crystal; space group; method; result
Ag₂SnSe₂; C2/c, monoclinic; r²SCAN+rVV10; "interband ε2 at 3 eV 12; interband ε2 at 5 eV 7.2"
C₁₅H₁₁NOS₂; P1̄, triclinic; HSE06; calculated VBM–CBM gap 3.04 eV
TlMgFeCl₅; C2/c, monoclinic; r²SCAN+U+rVV10; calculated VBM–CBM gap 2.95 eV
Ti₆BiSb; Amm2, orthorhombic; r²SCAN; "d(log moment)/d(log volume) 4.24; bulk modulus 109 GPa"
Sr₂Ca₃Ge₄; P2₁/c, monoclinic; r²SCAN; "⟨V_Bader⟩(Sr) 21.7 Å3; ⟨V_Bader⟩(Ca) 15.5 Å3; ⟨V_Bader⟩(Ge) 40.1 Å3"
Ti₈NiRh₃; P4/mmm, tetragonal; r²SCAN; "C11 299 GPa; C12 104 GPa; C13 119 GPa; C33 234 GPa; C44 92.1 GPa; C66 75.1 GPa"
RbBa4F10; I4/mmm; r²SCAN; "rubidium electric field gradient (Vzz) -3.36 ×10²¹ V/m²; (Vxx − Vyy)/Vzz at the Rb site 0.43; Rb quadrupolar coupling magnitude 10.8 MHz; highest Rb NQR frequency 5.58 MHz"
YZrP2; P4/mmm; r²SCAN; (ρλ)_max (worst transport axis) 16.2 ×10⁻¹⁶ Ω m²
Mg2Cu3Ge; R-3m; r²SCAN; bulk modulus B0 102 GPa
EuB₁₂H₁₂; P31c, trigonal; r²SCAN shifted to the HSE06 gap; "zero-frequency electronic refractive index 1.78; electronic contribution to the dielectric constant 3.15; 589 nm refractive index 1.80; long-wavelength birefringence 0.005; birefringence value (Δn) at λ = 589 nm 0.005; V-number 43"
YFeSbO₆; P312, trigonal; r²SCAN+U shifted to the HSE06 gap; "calculated energy difference ΔE (absorption onset minus band gap) 0.14 eV; lowest photon energy with direct absorption coefficient α_dir ≥ 10 μm⁻¹ 2.09 eV; 589 nm absorption coefficient due to k-conserving transitions 13 per μm; η_max of an ideal 0.5 μm thick solar cell (direct transitions only) 18.5 %"
Nb₂V₃W₆; C2/m, monoclinic; r²SCAN; "closest V–W contact distance 2.66 Å; shortest W–W distance 2.66 Å; closest Nb–V contact distance 2.73 Å"
olivine-type calcium thiosilicate; -; r²SCAN; electronic band gap at the r2SCAN level without SOC 3.54 eV
MgAgP; F4̄3m, cubic; r²SCAN; electron effective mass 0.08 m₀
MgZr₃; Pmmn, orthorhombic; r²SCAN; "hyperbolic spectral bandwidth Δ(ħω) 0.00 eV; mean interband ε″ (800–2500 nm) 48"
Ag₂V₃SeS₆; Amm2, orthorhombic; r²SCAN; "closest V–S contact distance 2.34 Å; closest Ag–S contact distance 2.47 Å; closest Se–S contact distance 2.50 Å"
CaYCuZn; P4mm, tetragonal; r²SCAN; "hyperbolic spectral bandwidth Δ(ħω) 0.00 eV; mean interband ε″ (800–2500 nm) 34"
AlMo₄Te₄Se₄; F4̄3m, cubic; r²SCAN; "Mo quadrupolar coupling magnitude 1.40 MHz; highest Mo NQR frequency 0.396 MHz; tellurium electric field gradient (Vzz) 6.62 ×10²¹ V/m²; (Vxx − Vyy)/Vzz at the Te site 0.10; selenium electric field gradient (Vzz) -9.74 ×10²¹ V/m²; (Vxx − Vyy)/Vzz at the Se site 0.23"
Ag2SbBS4; Pmn21; r²SCAN shifted to the HSE06 gap; "refractive index na at 589 nm 4.12; refractive index at 589 nm for light polarized along b 2.86; RI at 589 nm (along c) 3.23"
iron phosphate; Pna2₁, orthorhombic; r²SCAN+U; electron effective mass 42.00 m₀
KAgHfSe₂S; P2₁/m, monoclinic; HSE06; "calculated direct band gap 1.78 eV; calculated SOC-corrected band gap 1.63 eV; calculated smallest direct gap including spin–orbit coupling (SOC) 1.72 eV"
MgGaAlTeSe₃; P1, triclinic; r²SCAN+rVV10; "C11 55.3 GPa; C12 25.3 GPa; C13 33.3 GPa; C22 55.7 GPa; C23 32.6 GPa; C33 53.0 GPa"
Nb₂IrZn; Pmmm, orthorhombic; r²SCAN; "C11 360 GPa; C12 152 GPa; C13 111 GPa; C22 327 GPa; C23 169 GPa; C33 326 GPa"
RbCdB₃O₆; C2/c, monoclinic; r²SCAN; "n(O 2p) per atom summed over filled states 5.0; DOS-weighted average of E − E_VBM over occupied O 2p states -2.87 eV"